orthorhombic yttrium monosilicide (YSi) in Cmcm, #63, vacancy-oxygen pair (V_Si–O_i) by PBEsol (remark: not checked against measurements) -> relative formation energy of O (most stable site = 0) under extreme Y-rich conditions, at which a native defect forms at no energy cost 0.00 eV, relative formation energy of O (most stable site = 0) under extreme Si-rich conditions, at which a native defect forms at no energy cost 2.70 eV, defect formation energy relative to the lowest-energy O site, with chemical potentials halfway between their extremes 0.91 eV